In6Ga2TeSe7 (Cm, no. 8), 2D sheet, 1-layer by HSE06+D3 (remark: doubtful) -> electron affinity 3.9 eV
Pb2CdSSe2 (Imm2, no. 44), neutral lead monovacancy (V_Pb) (site 1 of 2), supercell of 30 atoms by r2SCAN -> mean outward shift of the defect site's first shell of neighbours 0.091 Å, largest shift of a host atom 0.256 Å
TiCu3S4 (I-42m), neutral S vacancy, 32-atom cell by HSEsol -> density of states within about 0.4 eV of the Fermi level 0.474 states/eV per atom
Mg3YZn3 (P63/m, no. 176), (0001) surface plane, d_slab = 11.4 Å by N12-SX -> work function 3.7 eV
Ba3Ag7In2 (R-3m, no. 166) by PBEsol (remark: without LO-TO splitting) -> highest zone-center phonon 159 cm⁻¹
Pb5S3Te2 (R-3m, no. 166) by SOGGA (remark: doubtful: it includes the strain energy of another functional's geometry) -> formation energy -0.4 eV per atom
Ca3Ag2Al9 (C2/m, no. 12), substitutional mercury impurity at the aluminum site (Hg_Al) (8-fold site), 1 in every 18 substituted by PBEsol -> substitution energy -0.2 eV
Ti5Ge3 (Fmmm, no. 69) by r2SCAN -> density of states within about 0.4 eV of the Fermi level 0.990 states/eV per atom
Na4LiI5 (Immm, no. 71), (001) surface plane, d_slab = 11.2 Å by r2SCAN -> ionization energy 5.8 eV
Nb2Ir2In (P4/mbm, no. 127) by r2SCAN -> density of states within about 0.4 eV of the Fermi level 0.490 states/eV per atom
Zn2Cd4S5Se (P1) by PBEsol -> volume 23 Å³ per atom
HfRh2Al5 (I4/mmm, no. 139), (100) surface plane, d_slab = 4.1 Å by optPBE-vdW -> work function 4.5 eV
HgZnSSe (Pm, no. 6), (010) surface plane, d_slab = 14.1 Å by PBEsol -> ionization energy 5.5 eV
FeCr2S4 (C2/m, no. 12), (001) surface plane, d_slab = 15.3 Å by PBEsol+DMFT -> largest lasting moment of a d shell in the paramagnet 3.729 μB, largest instantaneous moment of a d shell 3.894 μB
Zr12Mn2CuAu (Cmmm, no. 65) by r2SCAN -> volume 20 Å³ per atom
SnGe4 (I41/a, no. 88), substitutional gallium impurity at the tin site (Ga_Sn), 1 in every 6 substituted by HSE06 -> density of states within about 0.4 eV of the Fermi level 0.134 states/eV per atom